First-principles data

At the PBEsol+DMFT level, Cr2NbTe6 (No. 162) (remark: not the ground state) shows a largest lasting magnetic moment of any d shell in the paramagnetic regime of 2.936 μ_B and a max. instantaneous d moment of 3.244 μ_B.
According to PBEsol+DMFT, ZrCo7 (Fm-3m) has a largest lasting magnetic moment of any d shell in the paramagnetic regime of 0.753 μ_B, a max. instantaneous d moment of 1.666 μ_B and a quasiparticle mass renormalisation of 2.100.
At the PBEsol+DMFT level, Mn2Fe3Al (No. 123) shows a largest lasting magnetic moment of any d shell in the paramagnetic regime of 1.917 μ_B and a max. instantaneous d moment of 2.638 μ_B.
According to PBEsol+DMFT, Mn2Cd5Ga (No. 55) has a largest lasting magnetic moment of any d shell in the paramagnetic regime of 3.390 μ_B and a max. instantaneous d moment of 3.525 μ_B.